compound  system  method  remark  result
gas-phase abstraction Rh(cod)Cp + H → Rh(cyclo[CH2CH2CHCHCH2CHCHCH])Cp + H2  cod: 1,5-cyclooctadiene  PBE0-D3(BJ)//ωB97X-D3(BJ)  the same calculation in ωB97M-V missed its lab check on activation energies  activation enthalpy ΔH‡ at 298 K for the doublet pathway from isolated reactants -0.8 kJ mol⁻¹
the gas-phase reaction Hf(MeCp)2(CH3)2 + HOSiH2OSiH2OH → Hf(OSiH2OSiH2OH)(MeCp)2(CH3) + CH4  second reactant: a molecular model of a pair of neighbouring silanols; surface modeled: silica  ωB97M-V//ωB97X-D3(BJ)  not checked against measurements; a proton relay through the neighboring OH wasn't searched, and can be far lower  activation enthalpy at 298 K relative to the separated reactants on the singlet surface -2.4 kJ mol⁻¹
protonolysis reaction SiH2Cl2(g) + CH3CH(CH3)OH(g) → SiHCl2OCH(CH3)2(g) + H2(g)  -  r2SCAN-D4//ωB97X-D3(BJ)  the same calculation in ωB97M-V missed its lab check on activation energies  activation enthalpy at 298 K relative to the separated reactants on the singlet surface 88.3 kJ mol⁻¹
the gas-phase oxidative addition RhCl(PF3) + NH3 → RhH(NH2)Cl(PF3)  -  CCSD(T)//ωB97X-D3(BJ)  the same calculation in ωB97M-V missed its lab check on activation energies; its basis overbinds saddles with such heavy atoms, so the barrier is probably too low  activation enthalpy at 298 K relative to the separated reactants on the singlet surface -21.9 kJ mol⁻¹
the gas-phase protolysis Cu(acac)2 + HCOOH → Cu(HCOO)(acac) + Hacac  Hacac: acetylacetone (enol), acac: acetylacetonate  PW6B95-D3(BJ)//ωB97X-D3(BJ)  the same calculation in ωB97M-V missed its lab check on activation energies; the saddle lies below the separated products  activation enthalpy ΔH‡ at 298 K for the doublet pathway from isolated reactants -0.5 kJ mol⁻¹
the gas-phase reaction W(NEt2)6 + H2O → W(NEt2)5(OH) + HNEt2  -  ωB97M-V//PBE0-D3(BJ)  not checked against measurements; the barrier from the reactants' complex may be much higher  ΔH‡ (298 K), one step, relative to separated reactants 224.1 kJ mol⁻¹; Gibbs free energy of activation at 298 K and 1 bar (one step, relative to separated reactants) 277 kJ mol⁻¹; Gibbs free energy of activation at 500 K and 1 bar (one step, relative to separated reactants) 310 kJ mol⁻¹; Gibbs free energy of activation at 700 K and 1 bar (one step, relative to separated reactants) 343 kJ mol⁻¹
gas-phase ligand exchange Ti(N(CH3)2)4 + Al(CH3)3 → Ti(N(CH3)2)3(CH3) + Al(N(CH3)2)(CH3)2  -  PBE0-D3(BJ)//ωB97X-D3(BJ)  not checked against measurements; the saddle lies below the separated products  activation enthalpy at 298 K relative to the separated reactants on the singlet surface 0.4 kJ mol⁻¹
gas-phase reaction InH2(vinyl) → InH + C2H4  -  ωB97M-V//PBE0-D3(BJ)  not checked against measurements  one-step activation enthalpy at 298 K 232.3 kJ mol⁻¹; Gibbs activation energy of the one-step reaction at 298 K and 1 bar 231 kJ mol⁻¹; Gibbs activation energy of the one-step reaction at 500 K and 1 bar 231 kJ mol⁻¹; Gibbs activation energy of the one-step reaction at 700 K and 1 bar 231 kJ mol⁻¹
the gas-phase reaction SnMe3(NEtMe) → SnMe3(NHMe) + C2H4  -  CCSD(T)//PBE0-D3(BJ)  not checked against measurements  one-step activation enthalpy at 298 K 249.7 kJ mol⁻¹
ligand redistribution PtF6(g) + AlCl3(g) → PtClF5(g) + AlCl2F(g)  -  PW6B95-D3(BJ)//ωB97X-D3(BJ)  not checked against measurements; the saddle lies below the separated products; strong spin-orbit coupling is left out  ΔH‡(298 K) relative to separated reactants on the triplet surface -144.0 kJ mol⁻¹
formation of SiH2ClSiHCl2 from SiHCl3 and SiH2 via gas-phase insertion  -  CCSD(T)//ωB97X-D3(BJ)  the same calculation in ωB97M-V missed its lab check on activation energies  activation enthalpy at 298 K relative to the separated reactants on the singlet surface -9.7 kJ mol⁻¹
gas-phase reaction WO2Cl2 + SiH4 → WO2HCl + SiH3Cl  -  CCSD(T)//PBE0-D3(BJ)  not checked against measurements  ΔH‡ (298 K), one step, relative to separated reactants 106.8 kJ mol⁻¹
gas-phase reaction SiBr3CH3 → SiBr2CH2 + HBr  -  rev-vdW-DF2//PBE0-D3(BJ)  the same calculation in ωB97M-V missed its lab check on main-group barriers; the saddle lies below the separated products  ΔH‡(298 K), single step 282.2 kJ mol⁻¹
gas-phase reaction Si(OCH3)3(CH2CH2CH3) + SiH(OSiH3)3 → Si(OCH3)2(CH2CH2CH3)(Si(OSiH3)3) + CH3OH  second reactant: a molecular model of a hydride; surface modeled: silica  r2SCAN-D4//ωB97X-D3(BJ)  not checked against measurements  activation enthalpy at 298 K relative to the separated reactants on the singlet surface 232.2 kJ mol⁻¹
the gas-phase abstraction NbF5 + SiH3 → NbF4 + SiH3F  -  PW6B95-D3(BJ)//ωB97X-D3(BJ)  the same calculation in ωB97M-V missed its lab check on activation energies  activation enthalpy ΔH‡ at 298 K for the doublet pathway from isolated reactants -9.1 kJ mol⁻¹
the gas-phase reaction GaMe3 + HF → GaMe2F + CH4  -  ωB97M(2)//PBE0-D3(BJ)  not checked against measurements; the barrier from the reactants' complex may be much higher  ΔH‡ (298 K), one step, relative to separated reactants 17.1 kJ mol⁻¹
reaction AlF3(g) + SiH4(g) → Al(SiH3)F2(g) + HF(g)  -  CCSD(T)//ωB97X-D3(BJ)  not checked against measurements  activation enthalpy at 298 K relative to the separated reactants on the singlet surface 167.5 kJ mol⁻¹
gas-phase reaction SnH3Me → SnH2 + CH4  -  CCSD(T)//PBE0-D3(BJ)  not checked against measurements  one-step activation enthalpy at 298 K 224.5 kJ mol⁻¹
gas-phase reaction VCp2 + NH3 → VCp(NH2) + CpH  -  r2SCAN-D4//PBE0-D3(BJ)  not checked against measurements; the saddle lies below the separated products; the barrier from the reactants' complex may be much higher  ΔH‡ (298 K), one step, relative to separated reactants 134.7 kJ mol⁻¹
the gas-phase protolysis HfI4 + HCl → HfClI3 + HI  -  ωB97M-V//ωB97X-D3(BJ)  this method missed its lab check on activation energies  activation enthalpy at 298 K relative to the separated reactants on the singlet surface 27.3 kJ mol⁻¹
gas-phase reaction Zn(iPr)2 + NH3 → Zn(iPr)(NH2) + C3H8  -  ωB97M(2)//PBE0-D3(BJ)  not checked against measurements; the barrier from the reactants' complex may be much higher  ΔH‡ (298 K), one step, relative to separated reactants 112.2 kJ mol⁻¹
reaction HfCl4(g) + SiHCl3(g) → Hf(SiCl3)Cl3(g) + HCl(g)  -  r2SCAN-D4//ωB97X-D3(BJ)  not checked against measurements; the saddle lies below the separated products  activation enthalpy at 298 K relative to the separated reactants on the singlet surface 184.1 kJ mol⁻¹
gas-phase reaction SiH3(NEtMe) → SiH4 + MeN=CHMe  -  CCSD(T)//PBE0-D3(BJ)  not checked against measurements  one-step activation enthalpy at 298 K 306.2 kJ mol⁻¹
gas-phase reaction TeH(OEt) → TeH(OH) + C2H4  -  ωB97M-V//PBE0-D3(BJ)  not checked against measurements  one-step activation enthalpy at 298 K 252.8 kJ mol⁻¹; Gibbs activation energy of the one-step reaction at 298 K and 1 bar 252 kJ mol⁻¹; Gibbs activation energy of the one-step reaction at 500 K and 1 bar 250 kJ mol⁻¹; Gibbs activation energy of the one-step reaction at 700 K and 1 bar 249 kJ mol⁻¹
the gas-phase reaction CH3CH2OH + Si(OCH3)(OSiH3)3 → CH3OH + Si(OSiH3)3(OCH2CH3)  second reactant: a molecular model of a methoxy group; surface modeled: silica  PW6B95-D3(BJ)//ωB97X-D3(BJ)  not checked against measurements  activation enthalpy at 298 K relative to the separated reactants on the singlet surface 65.5 kJ mol⁻¹
abstraction reaction TaCl5 + CH3 → TaCl4 + CH3Cl in the gas phase  -  ωB97M-V//ωB97X-D3(BJ)  this method missed its lab check on activation energies; strong spin-orbit coupling is left out  activation enthalpy ΔH‡ at 298 K for the doublet pathway from isolated reactants 42.9 kJ mol⁻¹
gas-phase reaction WF4 + H2 → WHF3 + HF  -  CCSD(T)//PBE0-D3(BJ)  not checked against measurements; the products need a change of spin; oxidative addition wasn't searched  ΔH‡ (298 K), one step, relative to separated reactants 143.2 kJ mol⁻¹
the gas-phase reaction Al(CH3CH(CH3)O)(C2H5)2 → AlH(CH3CH(CH3)O)(C2H5) + C2H4  -  rev-vdW-DF2//PBE0-D3(BJ)  the same calculation in ωB97M-V missed its lab check on main-group barriers  ΔH‡(298 K), single step 127.8 kJ mol⁻¹
gas-phase reaction TiCp(OMe)3 → TiCpH(OMe)2 + HCHO  -  ωB97M(2)//PBE0-D3(BJ)  not checked against measurements  one-step activation enthalpy at 298 K 223.8 kJ mol⁻¹
gas-phase reaction ZrCl3(OEt) → ZrCl3(OH) + C2H4  -  ωB97M(2)//PBE0-D3(BJ)  not checked against measurements  one-step activation enthalpy at 298 K 248.5 kJ mol⁻¹
the gas-phase abstraction Al(C2H5)3 + OH → Al(C2H4)(C2H5)2 + H2O  -  ωB97M-V//ωB97X-D3(BJ)  this method missed its lab check on activation energies; the saddle lies below the separated products  activation enthalpy ΔH‡ at 298 K for the doublet pathway from isolated reactants -166.5 kJ mol⁻¹
gas-phase reaction TiCl3(OiPr) → TiHCl3 + Me2CO  -  r2SCAN-D4//PBE0-D3(BJ)  not checked against measurements; the saddle lies below the separated products; a structure keeps a stray imaginary mode  one-step activation enthalpy at 298 K 206.5 kJ mol⁻¹